Simulation summary

Q: What does PBEsol give for Ca3La3CdPb [R-3m, no. 166] (remark: doubtful: the cell and its end members may not have kept one structure)?
A: The E_mix (ref. Ca3La3Pb2 and Ca3La3Cd2, both R-3m) is 2.593 meV/atom.